Computed values

PBE+U run on F5KMnRb2 (P4/mbm) finished: lattice constant a = 7.403 Å, lattice constant c = 6.792 Å
DFT (PBE) run on O9SnSr3Ti2 (P4/mmm) finished: electron effective mass = 0.64 electron masses
DFT (PBEsol) run on Fe2PdPt (P4/mmm), spins alternating (110) planes finished: magnetic moment = 0.00 μB per atom
DFT (PBE) run on Ge2Pb3Si (P3m1) finished: density = 6.738 g/cm³, mean distance to the nearest neighbour = 2.755 Å, lattice constant a = 4.518 Å, lattice constant c = 11.08 Å, mean distance from the Pb site to its 4 nearest neighbours = 2.768 Å
optB86b-vdW run on ZrTiSi2 (P2/m), on the lattice of ZrTiGe2 finished: calculated band gap = 0.00 eV
DFT (PBEsol) run on Br2O5Ru2Sr3 (I4/mmm) (remark: doubtful) finished: lattice constant c = 25.60 Å
DFT (LDA) run on Sb2Se2SnTe2, isolated sheet, +3.2% uniaxial strain along a shortest lattice vector (remark: doubtful) finished: work function = 4.89 eV
DFT (PBE) run on CdLi2Mg (Fm-3m) (remark: without LO-TO splitting) finished: highest zone-center phonon = 320 cm⁻¹
DFT (r2SCAN) run on CGe2Si2Sn (P3m1), -1% biaxial strain in the (0001) plane finished: calculated band gap = 0.00 eV
DFT (PBEsol) run on LaScSn (I4/mmm) finished: bulk modulus = 59 GPa
DFT (PBE) run on AlInO6Sc2 (R3), -1% biaxial strain in the (0001) plane (remark: doubtful) finished: hole mass (harmonic mean over directions) = 1.562 m_e
PBE+D3 run on B7N8Sb (P-6m2) finished: density of states within about 0.4 eV of the Fermi level = 0.111 states/eV per atom